DFT results

Ni3CoMoV (C2, #5) by WC -> density of states within about 0.4 eV of the Fermi level 0.991 states/eV per atom
FeB-type TiSi (Pnma, #62), v_Si^{0}, 32-atom cell, Si-rich by DFT (PBEsol) -> formation energy 3.06 eV